hexagonal C2 In1 Nb4 O1 (space group P-6m2) / DFT-r2SCAN / mean net atomic charge of Nb from Bader analysis 1.44 e / mean net atomic charge of In from Bader analysis -0.56 e / mean net atomic charge of C from Bader analysis -1.92 e / mean net atomic charge of O from Bader analysis -1.39 e
Y7S8 (space group Fm-3m) / DFT-r2SCAN (remark: metallic, and in good metals electrons carry most of the heat) / bulk modulus divided by modulus of rigidity 1.59 / v_l 6.00 km s⁻¹ / speed of sound (transverse waves) 3.51 km s⁻¹ / average elastic wave velocity v_m 3.89 km s⁻¹ / θ_Debye 411 K / lower limit of lattice thermal conductivity 0.91 W/m·K
orthorhombic Cr1 Mn1 V6 (space group Amm2) / DFT-r2SCAN / V/N 12.9 Å3/atom
orthorhombic Cu5 La1 Zn7 (space group Imm2) / DFT-r2SCAN / V/N 14.6 Å3/atom
TiW4Cr (space group C2/m) / DFT-r2SCAN / net spin moment 0.00 μB/atom
C3H10CdNO7P (space group Cc) / r2SCAN+rVV10 / m_e* (4° from a*) 0.82 m₀ / electron effective mass along [010] 1.1 m₀ / m_e* at 4° from c 5.9 m₀
tetragonal Cd1 Cu2 Mn1 S4 (space group I-42m) / DFT-r2SCAN / ρλ along the worst axis 42.1 ×10⁻¹⁶ Ω m² / current spin polarisation P 100 %
cubic perovskite KUO3 / r2SCAN+U / minimum uranium–oxygen bond distance d_min 2.15 angstrom / minimum potassium–oxygen bond distance d_min 3.05 angstrom
tetragonal half-doped LSMO (space group I-42m) / r2SCAN+U / volume-normalized absorption cross section of a small nanosphere in water (400–700 nm) 15 μm²/μm³ / volume-normalized absorption cross section of a small nanosphere in water (700–1350 nm) 19 μm²/μm³
cubic C1 Pu3 Sn1 (space group Pm-3m) / DFT-r2SCAN / unscreened intraband plasma energy 1.24 eV / lowest plasmon energy ħω_pl 12.90 eV / solar absorptance of an opaque sample 52 % / luminous transmittance of a 10 nm thick film 23 % / average interband ε₂ between 800 and 2500 nm 18
trigonal Sc1 Si1 Te3 (space group P-31m) / r2SCAN with spin–orbit coupling / spin-orbit split-off energy 0.80 eV / energy separation of the spin-split valence bands 0.00 meV / spin-splitting parameter α of the valence band 0.00 eV Å / spin splitting of the conduction band 0.00 meV / conduction band spin splitting parameter α_c 0.00 eV Å
tetragonal Au3 Hf1 Pd4 (space group P4/mmm) / DFT-r2SCAN / minimum hafnium–palladium bond distance d_min 2.79 angstrom / minimum palladium–gold bond distance d_min 2.79 angstrom
Ba2ZrW2N6 (space group R-3m) / DFT-r2SCAN / band gap E_g neglecting spin-orbit coupling (r2SCAN) 1.15 eV
orthorhombic Ag1 F4 Rh1 (space group Cmmm) / r2SCAN with spin–orbit coupling / energy separation of the spin-split valence bands 0.00 meV / spin-splitting parameter α of the valence band 0.00 eV Å / spin splitting of the conduction band 0.00 meV / conduction band spin splitting parameter α_c 0.00 eV Å
orthorhombic Cs1 F5 U1 (space group Imma) / r2SCAN+U / F 2p electron count per atom (filled states) 5.5 / F 2p-band center vs. VBM (occupied states) -4.91 eV
orthorhombic C3H9F6N3O2V2 (space group P2221) / r2SCAN+U+rVV10 / formation energy per atom -1.34 eV per atom